compound & symmetry & case & functional & remark & result \\
\hline
TiSTe & P2/m & - & r²SCAN+D3(BJ) & - & atomic volume 23.2 Å^3/atom \\
Pb2CdS2Se & I4/mmm & - & DFT (r2SCAN) & - & density of states N(E) averaged over approximately E_F ± 0.4 eV 0.051 states/eV per atom \\
BaZn2AlGe & I4mm & - & BEEF-vdW & - & density of states N(E) averaged over approximately E_F ± 0.4 eV 0.331 states/eV per atom \\
Cu2Rh5Mn & I4/mmm & - & DFT (r2SCAN) & - & magnetic moment 0.33 μB/atom \\
NbZr5C6 & C2/m & neutral carbon vacancy (site 2 of 2), 36-atom cell & DFT (PBEsol) & - & density of states N(E) averaged over approximately E_F ± 0.4 eV 0.222 states/eV per atom \\
Ni2PtCo2 & C2/m & (001) face, 8.1 Å film & DFT (PBEsol) & - & average distance from each atom to its closest neighbor 2.418 angstrom; height difference between the highest and lowest nuclei in the film 6.941 angstrom; closest atom–atom distance 2.375 angstrom \\
Al8Ge & I4/mmm & neutral aluminum vacancy (next to 10 Al and 2 Ge), 27-atom cell & DFT (PBEsol) & - & density of states N(E) averaged over approximately E_F ± 0.4 eV 0.426 states/eV per atom \\
Y2SiSe & I41/amd & (110) surface, 8.1 Å film & DFT (r2SCAN) & doubtful & density of states N(E) averaged over approximately E_F ± 0.2 eV 0.341 states/eV per atom \\
Nb2TiC & P63/mmc & (10-10) face, 13.3 Å film & vdW-DF & - & WF 3.06 eV \\
CaZn & Pm-3m & - & SevenNet-0 (machine-learned potential) & - & atomic volume 25.0 Å^3/atom \\
VTaCSe2 & P3m1 & sheet, 1 layer & MS-PBEl & doubtful & WF 4.72 eV \\
CrMgRbF6 & P312 & (11-20) face, 7.8 Å film & PBEsol+U & - & valence band maximum below the vacuum level 7.08 eV \\
Mo3TiS5Se3 & Cm & antimony-for-molybdenum substitution (site 3 of 3), 1 in 6 & GFN1-xTB (tight binding) & doubtful: it relaxed to a cell whose proportions differ from the given one's by over 8% & density of states N(E) averaged over approximately E_F ± 0.4 eV 0.417 states/eV per atom \\
AlIn3P2As2 & Amm2 & germanium-for-arsenic substitution, 1 in 8 & HLE16 & - & calculated width of the largest electronic gap close to E_F 0.778 eV; calculated energy gap between occupied and unoccupied states 0.000 eV \\
Al2WTi3C2 & P3m1 & (11-20) face, 7.5 Å film & r²SCAN+SOC & - & density of states N(E) averaged over approximately E_F ± 0.2 eV 0.544 states/eV per atom \\
TiCdInCl6 & P312 & - & DFT (PBEsol) & - & ΔE_f -1.29 eV atom⁻¹ \\